1. B20 GeMn, (001) surface, slab thickness = 6.9 Å: RPBE work function φ 4.16 eV